Calculated properties

Fe at the Mo Σ3 (112) symmetric tilt GB with [1-10] tilt axis (bcc), Mo substitutional site, 1.4 Å off the boundary plane, 1 solute/0.73 nm² by r²SCAN (remark: this method missed its lab check) → segregation energy from a substitutional site in bulk Mo (negative if bound) -0.13 eV